Crystal; Case; Theory; Shortest silicon-silicon bond from adsorbate to surface [angstrom]; d(C–H) in the adsorbate [angstrom]; d(C–Si) in the adsorbate [angstrom]; Longest Si–H bond in the adsorbed species [angstrom]
SiH2CH3/NiSi2(111) (Si termination, CH3 precoverage 5.2 nm⁻²); surface cell area 1.15 nm²; rev-vdW-DF2; 2.37; 1.10; 1.88; 1.50